CsCuAm2S4 (space group Cmcm) by r2SCAN+rVV10 → resistivity × MFP, worst axis 99.5 ×10⁻¹⁶ Ω m², transport spin polarization 100 %
Tl2TaF7 (space group C2/c) by r2SCAN meta-GGA → minimum tantalum–fluorine bond distance d_min 1.94 Å, minimum thallium–fluorine bond distance d_min 2.70 Å
Cu2AuZn (space group P4/mmm) by r2SCAN meta-GGA → unscreened Drude plasma frequency ħω_p 8.48 eV, smallest principal Drude plasma energy ħω_p 8.15 eV, localized surface plasmon resonance quality factor −ε1/ε2 at 633 nm 2.3, solar absorptance of an opaque sample 20 %, T_vis of a 10 nm film 44 %, spectral width of the indefinite-permittivity range 0.00 eV
SrInF5 (space group C2/c) by r2SCAN meta-GGA → single-crystal elastic constant C46 -9.7 GPa
gallium oxide (Ga2O3) (space group R3m) by r2SCAN meta-GGA → energy above the convex hull 87 meV per atom, E_coh 4.84 eV atom⁻¹, ρ 6.11 g/cm³ [experiment: Ga2O3 (C2/m): cohesive energy 4.94 eV per atom (heats of formation); Ga2O3 (corundum, R-3c): density 6.44 g/cm³ (calculated from unit cell)]
Tl3Se2F (space group C2/c) by r2SCAN+rVV10 → minimum thallium–fluorine bond distance d_min 2.45 Å, minimum thallium–selenium bond distance d_min 2.71 Å
Sc2Cu2Si3 (space group Cmcm) by r2SCAN meta-GGA → V/N 15.3 Å3/atom
Ru4Al13 (space group C2/m) by r2SCAN meta-GGA → modulus of elasticity in shear 86.9 GPa, Young's modulus of elasticity 216 GPa, Poisson's ratio ν 0.25, ρ 4.81 g/cm³, inverse volume compressibility 141 GPa, universal elastic anisotropy index 0.13
TiTaNbRh (space group P4mm) by r2SCAN meta-GGA → absorption cross section per unit volume of a small sphere in water from 400 to 700 nm 14 μm²/μm³, absorption cross section per unit volume of a small sphere in water from 700 to 1350 nm 3.4 μm²/μm³
MoPd12Zn3 (space group P4/mmm) by r2SCAN meta-GGA → λ at the reflectance dip 560 nm, minimum reflectance of the dip 59 %
CaInGa2 (space group P4/mmm) by r2SCAN meta-GGA → Ca 3d contribution to N(EF) in states per eV per Ca atom 0.35, In 5s contribution to N(EF) in states per eV per In atom 0.062, In 5p contribution to N(EF) in states per eV per In atom 0.26, Ga 4s contribution to N(EF) in states per eV per Ga atom 0.080, Ga 4p contribution to N(EF) in states per eV per Ga atom 0.32
AgMo6Te6 (space group C2/m) by r2SCAN+rVV10 → average Bader charge of Ag 0.21 e, average Bader charge of Mo 0.47 e, average Bader charge of Te -0.51 e